Within r²SCAN, PdSr<sub>2</sub> in Pnma (lattice constants ordered as b < a < c) is found to have a length of lattice vector a of 8.328 Å, a lattice parameter b of 4.812 Å and a c-axis lattice parameter of 9.808 Å. Within r2SCAN+rVV10, wurtzite-type GaN with boron substituted on 4.17% of the cation sites ((0001) film, -3% epitaxial strain, one Ga<sub>46</sub>B<sub>2</sub>N<sub>48</sub> SQS supercell) (remark: not checked against measurements) is found to have a unit-cell dimension a of 3.056 Å and a c-axis lattice parameter of 5.210 Å. rutile-phase TiO<sub>2</sub> containing 1 Ca in place of Ti and 2 F in place of O per 8 formula units (lowest-energy configuration found, relaxed to zero stress, space group P1, parent rutile axes with a ≤ b) was studied in PBEsol (remark: not checked against measurements), where its length of lattice vector a equals 4.659 Å, its lattice parameter b equals 4.674 Å, its c-axis lattice constant equals 3.018 Å, its unit-cell volume per formula unit (V/Z) equals 32.85 Å3 and its maximum deviation of the cell angles from 90° equals 1.0 deg. Experiment gives Mg (P63/mmc) a = 3.209, c = 5.209 Å (hcp, 300 K). hcp Mg in P63/mmc was studied in RPBE, where its length of lattice vector a equals 3.230 Å and its c-axis lattice parameter equals 5.245 Å.